Simulation summary

orthorhombic GaAlBaSe₄ [#40] (-3% axial strain in the [001] direction) was studied in DFT-r2SCAN, where its lowest optical phonon at the zone centre (negative if imaginary) equals 31.18 cm⁻¹, its mean electronic relative permittivity equals 5.034 and its long-wavelength refractive index (mean over directions) equals 2.244. Within DFT-PBEsol, CuAu-ordered CuInS2 [P-4m2] (+1% biaxial strain in the (100) plane) is found to have a lowest optical phonon at the zone centre (negative if imaginary) of 66.56 cm⁻¹.